Simulation summary

Crystal & Symmetry & System & Functional & Remark & Result & experiment \\
\hline
Ru2Y & Fd-3m & - & r2SCAN & - & transport spin polarization (negative if minority spins dominate) -28 %; smallest principal plasma frequency 3.88 eV; maximum plasma frequency over all directions 3.88 eV; bulk resistivity times mean free path, ρ0λ 12.8 10⁻¹⁶ Ω m²; resistivity × electron MFP, best axis 12.8 10⁻¹⁶ Ω m²; worst-axis ρλ product 12.8 10⁻¹⁶ Ω m² & - \\
3R-WS2 & R3m & - & r²SCAN+D4 & - & K0 57 GPa & WS2 (P63/mmc): bulk modulus 61 GPa \\
AlCu2LiS4 & I-4 & - & r2SCAN & - & shear modulus G 16 GPa; tensile modulus 44 GPa & - \\
ZnNi4O5 & I4/m & - & r²SCAN+U & - & largest local moment 1.66 μ_B; spontaneous magnetization 0.00 T; ferromagnetic stabilization energy relative to the lowest competing magnetic order -91 meV per magnetic atom & - \\
BLa3O6 & P-3 & - & r2SCAN & - & formation enthalpy -3.32 eV atom⁻¹ & - \\
In3Ru & P42/mnm & - & r2SCAN & - & V/N 22.5 Å³/atom & - \\
Mo3Rb2Se3Te3W3 & P-6 & - & r2SCAN & - & magnetic moment 0.00 Bohr magnetons per atom & - \\
gallium monoxide (GaO) & Pbca & - & HSE06 & - & calculated band gap 3.11 eV & - \\
Al3B2Li5Te10 & I-42d & - & B3LYP & - & clamped-ion dielectric permittivity ε(∞) 5.85 & - \\
HgMg2Te4Zn & I-4 & - & DD-r²SCANH with spin-orbit coupling & - & Eg^dir − Eg (DD-r2SCANH) 0.00 eV & - \\
AsLu3SSe & Imm2 & wavelength: 633, thickness: 10 & r²SCAN, for the best-conducting or the mean polarisation & - & lowest plasmon energy for the electric field along the most conductive direction or averaged over directions 2.06 eV & - \\
Pb4AsP3 & P-1 & - & r²SCAN+rVV10 & - & formation enthalpy -0.06 eV atom⁻¹ & - \\
GaGe4IrRe2 & P-4n2 & - & r2SCAN & - & magnetic moment 0.00 Bohr magnetons per atom & - \\
Ga2O9Pd6 & F222 & - & r2SCAN & - & V/N 12.6 Å³/atom & - \\
chalcopyrite In0.5Ga0.5P & I-42d & temperature: 300, bands: hse06, carriers: holes, doping: 19 & r²SCAN's bands fitted to HSE06's (without spin-orbit coupling) & - & electronic gap of the bands employed (HSE06 hybrid functional) 2.04 eV & - \\
Nb4Ni28Ta5 & C2/m & (101) surface plane, no spin & r2SCAN & - & surface energy σ 2.89 J/m² & - \\
Mg2Ni3O6 & C2 & - & r²SCAN+U & the magnetic order is undecided & magnetic moment 0.00 Bohr magnetons per atom & - \\
AlHfMg3N8Ti3 & R-3m & - & PBEsol & - & K0 227 GPa & - \\
CuHgInTe3 & P21 & - & HSE06 & - & calculated band gap 0.68 eV & - \\
BiOPt & P4/nmm & (112) surface plane & r2SCAN & - & surface energy σ 0.34 J/m² & - \\
CsMn4O8 & Cm & - & r2SCAN & - & K0 147 GPa & - \\
F7NSi & R3m & - & HSE06 & - & calculated band gap 8.75 eV & - \\
Pd2PtAl6 & P4/mmm & - & r2SCAN & - & bandwidth of hyperbolic dispersion 0.00 eV; metric chroma (C*) 31; lightness L* 86; redness (a*) -2; yellowness (b*) 31; lowest principal plasma energy 6.64 eV & - \\
magnesium boron nitride (Mg3BN3) & P4/mmm & - & r2SCAN & - & shear modulus G 60 GPa; tensile modulus 154 GPa & - \\